Computed values

La2YMgFe in No. 123 by r²SCAN → La 5d partial density of states at the Fermi level per eV per La atom 1.03, La 4f partial density of states at the Fermi level per eV per La atom 0.17, Y 4d partial density of states at the Fermi level per eV per Y atom 1.28, Fe 3d partial density of states at the Fermi level per eV per Fe atom 0.76
CdSbS2Cl in Pnma by r²SCAN → Cd-site V_zz -3.77 ×10²¹ V/m², EFG asymmetry parameter η at the Cd site 0.64, Sb-site V_zz -23.2 ×10²¹ V/m², EFG asymmetry parameter η at the Sb site 0.04, absolute value of eQV_zz/h at the antimony nucleus 304 MHz, Sb NQR frequency ν_NQR (highest line) 91.2 MHz
Hg2Mn3O8 in No. 12 by r2SCAN+U → effective mass of electrons 1.50 m0
Tl5YF8 in No. 82 by r²SCAN → ΔH_f -2.61 eV per atom
BaLaFeO4 in No. 62 by r2SCAN+U → electron effective mass along b 5.1 m0, electron effective mass along [100] 13 m0
V5C2 in No. 15 by r²SCAN → average interband ε₂ between 800 and 2500 nm 53
SrInP in No. 62 by r2SCAN+rVV10 → optical reflectivity R at 450 nm 41 %, optical reflectivity R at 550 nm 41 %, optical reflectivity R at 633 nm 37 %, optical reflectivity R at 650 nm 36 %
RbBiH2F8 in No. 2 by r2SCAN+rVV10 → absolute value of eQV_zz/h at the bismuth nucleus 207 MHz, Bi NQR frequency ν_NQR (highest line) 34.1 MHz, H-site V_zz 3.65 ×10²¹ V/m², EFG asymmetry parameter η at the H site 0.01, absolute value of eQV_zz/h at the hydrogen nucleus 0.252 MHz, H NQR frequency ν_NQR (highest line) 0.190 MHz
Rb2LiGeBr5 in Cmc21 by r2SCAN+rVV10 → absolute value of eQV_zz/h at the germanium nucleus 26.0 MHz, Ge NQR frequency ν_NQR (highest line) 4.32 MHz
PdS in No. 131 by r²SCAN → interband ε_2 at 0.5 eV 1.4, interband ε_2 at 0.75 eV 1.2, interband ε_2 at 1 eV 1.2, interband ε_2 at 1.25 eV 4.5, interband ε_2 at 1.5 eV 7.5, interband ε_2 at 2 eV 16
TiAl2 in No. 65 by r²SCAN → interband ε_2 at 0.5 eV 59, interband ε_2 at 0.75 eV 49, interband ε_2 at 1 eV 33, interband ε_2 at 1.25 eV 24, interband ε_2 at 1.5 eV 23, interband ε_2 at 2 eV 23
Ni9GaSb2 in No. 123 by r²SCAN → Ga-site V_zz -0.14 ×10²¹ V/m², EFG asymmetry parameter η at the Ga site 0.00, absolute value of eQV_zz/h at the gallium nucleus 0.570 MHz, Ga NQR frequency ν_NQR (highest line) 0.285 MHz, Sb-site V_zz 1.76 ×10²¹ V/m², EFG asymmetry parameter η at the Sb site 0.00